DFT results

Calculations on TlTaS3 (space group Pnma) with DFT (PBE) yield a magnetic moment of 0.00 μB/atom.

Calculations on Hf$_6$O$_9$N$_2$ (space group P1) with DFT (PBE) yield a calculated band gap of 3.70 eV.

Calculations on Ni$_{12}$Fe$_{11}$TiO$_{32}$ (space group R3m) with r²SCAN+U (remark: the magnetic order is undecided) yield a largest atomic moment of 3.94 μB, a magnetisation of 0.12 T, a size of the spin polarisation at Fermi level of 100 % and a lead of parallel spins over the best other order of -150 meV per magnetic atom.

With r²SCAN+U, we obtain for CoU2O6 (space group Immm) a formation energy of -3.04 eV/atom.

With r²SCAN+rVV10, we obtain for LiV$_2$F$_7$ (space group Immm) a volume of 10.2 Å³/atom.

Calculations on KCdAlAs$_2$ (space group I$\bar{4}$m2) with r2SCAN meta-GGA yield a formation energy of -0.49 eV/atom.

Calculations on KBiS2 (space group R-3m) with G₀W₀@r²SCAN (with r²SCAN's spin-orbit coupling added) yield a calculated least direct gap by G0W0 with spin-orbit coupling of 2.11 eV and a calculated excess of the least direct gap over the band gap by G0W0 with spin-orbit coupling of 0.33 eV.

Calculations on MgZnBe$_4$N$_4$ (space group R3m) with HSEsol yield a volume of 8.1 Å³/atom.

Calculations on Zn$_2$Mn$_2$TeO$_8$ (space group C2/m) with r2SCAN meta-GGA yield a magnetic moment of 0.00 μB/atom.

With r2SCAN meta-GGA, we obtain for TiMo$_4$As$_4$ (space group Cm) a volume of 17.1 Å³/atom.

Calculations on Li$_2$MnBeP$_2$ (space group P4/nmm) with HSE06 hybrid DFT yield a calculated least direct gap of 2.01 eV.

With r²SCAN+U, we obtain for Sr2Pr2NiCrO8 (space group Amm2) a volume of 13.1 Å³/atom.

Calculations on EuInGeH (space group P3m1) with r2SCAN meta-GGA yield a formation energy of -0.50 eV/atom.

Calculations on NaBiHf2O6 (space group C2/m) with r2SCAN meta-GGA yield a volume of 13.1 Å³/atom.

With r2SCAN meta-GGA, we obtain for La2NpO6 (space group C2/m) a density of 7.82 g/cm³ and a cohesive energy of 6.76 eV/atom.

Calculations on ordered CuAs$_{0.5}$P$_{1.5}$ (space group P$\bar{1}$) with r2SCAN meta-GGA yield a formation energy of -0.10 eV/atom.

With r2SCAN meta-GGA, we obtain for MnFe$_3$CoIr$_3$ (space group R$\bar{3}$m) a volume of 13.3 Å³/atom.

With r2SCAN meta-GGA, we obtain for Mn3Se4 (space group Cmmm) a largest atomic moment of 4.30 μB, a magnetisation of 1.02 T, a size of the spin polarisation at Fermi level of 100 % and a lead of parallel spins over the best other order of 12 meV per magnetic atom.

Calculations on CsRbSe (space group F$\bar{4}$3m) with r²SCAN+rVV10 yield a bulk modulus of 15 GPa.

Experiment gives WO3 (P21/c) a smallest direct gap of 3.5 eV (direct optical gap, photoelectrochemical). Calculations on WO$_3$ (space group Pna2$_1$) with HSE06 hybrid DFT yield a calculated least direct gap of 3.27 eV.

With HSE06 hybrid DFT, we obtain for NaBeP (space group P4/nmm) a calculated band gap of 2.22 eV.

With HSE06 hybrid DFT, we obtain for Ba$_2$ZnP$_2$ (space group Ibam) a calculated least direct gap of 1.43 eV.

With r²SCAN+U, we obtain for MnZrCl6 (space group R-3) a density of 2.47 g/cm³ and an energy above competing phases of 51 meV/atom.

When WTe2 (orthorhombic, Pmn21) is measured, the density is 9.49 g/cm³. With r²SCAN+rVV10, we obtain for WTe2 (space group Pa-3) a density of 9.62 g/cm³, an energy above competing phases of 375 meV/atom, a cohesive energy of 4.21 eV/atom and a states at Fermi level of 0.17 per eV per atom.

With r2SCAN meta-GGA, we obtain for Ba$_2$Fe$_2$O$_5$ (space group R$\bar{3}$m) a density of 5.22 g/cm³, an energy above competing phases of 50 meV/atom and a cohesive energy of 5.34 eV/atom.

With r2SCAN meta-GGA, we obtain for KCu$_4$Se$_4$ (space group Cmmm) a formation energy of -0.44 eV/atom.

Calculations on CoFeTe2 (space group P-3m1) (without spin polarization) with r²SCAN+rVV10 yield a formation energy of 0.20 eV/atom.

With DFT (PBE), we obtain for Fe$_5$Sc$_3$O$_{12}$ (space group P1) a formation energy of -2.04 eV/atom.

With r2SCAN meta-GGA, we obtain for Sr2CaBe3Ge3 (space group P-6m2) a bulk modulus of 59 GPa.

Calculations on CuGe4P3 (space group P2221) with r2SCAN meta-GGA yield a volume of 20.1 Å³/atom.

Calculations on KLiS (space group P$\bar{6}$m2) with DFT (PBE) yield a density of 1.85 g/cm³, an energy above competing phases of 67 meV/atom and a cohesive energy of 3.02 eV/atom.

Calculations on KCuO (space group I4/mmm) with an optimally tuned hybrid (PBE-based, with a spin-orbit correction) yield a calculated excess of the least direct gap over the band gap, by the optimally tuned hybrid of 0.00 eV.